MoO2(acac)2/H2O thermal ALD process for Mo on Mo(110), doses: 10 Pa for 2 s then 100 Pa for 10 s, with 5 s purges, acac: acetylacetonate / a mean-field microkinetic model on rev-vdW-DF2 (worse than guessing on published processes) (remark: this model missed its lab check; the model has no sink for the precursor's carbon, so any that stays limits growth; saturation is unsure, as dense layers rebuild the surface; no growth of Mo, with solid MoO2 favoured; that may be false, as this functional puts deposition too far uphill) / net GPC (Mo, 300 °C): 0.00 atoms/nm² / net GPC (Mo, 400 °C): 0.00 atoms/nm²